First-principles data

Crystal & Symmetry & System & Functional & Volume [Å³/atom] \\
\hline
LiH2I & P21/m & +1.5% biaxial strain in the (001) plane & r2SCAN+D3(BJ) & 19.3 \\